According to r2SCAN+rVV10, ZnEt2 adsorbed on Ge(100)-(2×1), with one OH and one H on each dimer, and every OH on the same side of the row (coverage 0.78 per nm², intact) (remark: at best metastable, as a reacted form is lower in r2SCAN+rVV10) has a shortest bond length between an Zn atom of the adsorbate and an O atom of the surface of 2.25 Å and a largest-magnitude change in Zn-C bond length on adsorption (signed) of 0.024 Å.

According to r2SCAN+rVV10, ZnMe2 adsorbed on hydroxylated β-Ga2O3(010), with 5.8 terminal OH and 5.8 bridging OH per nm² (coverage 0.73 per nm², intact) (remark: at best metastable, as a reacted form is lower in r2SCAN+rVV10) has a shortest bond length between an Zn atom of the adsorbate and an O atom of the surface of 2.31 Å and a largest-magnitude change in Zn-C bond length on adsorption (signed) of 0.044 Å.